First-principles data

Crystal, Symmetry, System, Method, Remark, Result
GaAlSe3, Cmc2_1, "(010) biaxial strain, ε = +2.4%", r2SCAN+D3(BJ), -, longest center-to-vertex distance in the Al coordination polyhedron 2.689 Å; strain along the (010) plane normal -1.292 %
TaRu2In, Fm-3m, -, LDA (VWN), "doubtful: the average over energy may be far from the value at the Fermi level itself, and can even change the other way", density of states within about 0.2 eV of the Fermi energy 0.172 states/eV per atom